Computed values

compound & symmetry & theory & remark & net magnetic moment μ [Bohr magnetons per atom] \\
\hline
Pb2GeTeSe2 & P3m1 & r2SCAN+rVV10 & - & 0.00 \\
Ag4 Ga8 Sr1 & I4/mmm & r2SCAN & - & 0.00 \\
NdB & Cmcm & vdW-DF3-opt2 & 4f moments left out & 0.00 \\
Bi1 O1 Y3 & Pm-3m & r2SCAN+rVV10 & the magnetic order is undecided & 0.17 \\
Cd2OTe & I-42d & HSEsol & - & 0.00 \\
Ba3Fe3SbSi2O14 & P321 & HSE06 & the magnetic order is undecided & 0.22 \\
Sn3Se4 & R-3m & r2SCAN & - & 0.00 \\
ZnC4O4N6H10Cl2 & P2_1/c & HSE06+D3 & - & 0.00 \\
Ti5GeSi2 & I4/mcm & r2SCAN & - & 0.00 \\
Al1 Ba4 Zn3 & Pmm2 & r2SCAN & - & 0.00 \\
Bi12 Fe1 O28 Ta3 & P1 & r2SCAN & the magnetic order is undecided & 0.07 \\
Mg2 Pd9 W1 & P4/mmm & r2SCAN & - & 0.00 \\
Ca19 In8 N7 & Fm-3m & r2SCAN & the magnetic order is undecided & 0.02 \\
O4 Rh2 Sr1 & Pmmn & r2SCAN & - & 0.00 \\
Ni1 Si2 & Fm-3m & revTPSS & - & 0.00 \\
I4 Nb1 O1 Rb1 & C2 & r2SCAN & - & 0.00 \\
SrCu4Si & Cmmm & r2SCAN & - & 0.00 \\
Ag8 Al8 Ge1 Mg15 Te32 & I-4 & r2SCAN & - & 0.00 \\
AuSi29N40 & Pm & r2SCAN & - & 0.04 \\
Al4 Hg1 P4 Se1 & R3m & r2SCAN+rVV10 & - & 0.00 \\
Ba2WO3F4 & Cc & r2SCAN+rVV10 & - & 0.00 \\
N3 Ti4 Zn1 & P6_3/mmc & PBEsol & - & 0.00 \\
post-perovskite Al2O3 & - & r2SCAN+rVV10 & - & 0.00 \\
ZnZrN2 & I-42d & r2SCAN & - & 0.00 \\
RbCuThTe3 & Cmcm & r2SCAN+rVV10 & - & 0.00 \\
As2 La1 Ni1 & I-4m2 & r2SCAN & - & 0.00 \\
AlPO4 & P21 & r2SCAN & - & 0.00 \\
Cl2 Si1 Th2 & P-3m1 & r2SCAN+D4 & - & 0.00 \\
Co2 Cu1 Li2 O6 & C2/m & r2SCAN & the magnetic order is undecided & 0.00 \\
Sr6Co5O15 & R32 & r2SCAN & the magnetic order is undecided & 0.12 \\
brownmillerite Sr2In2O5 & Ima2 & r2SCAN+rVV10 & - & 0.00 \\
La1 O4 Ra3 & C2/m & PBEsol & - & 0.00 \\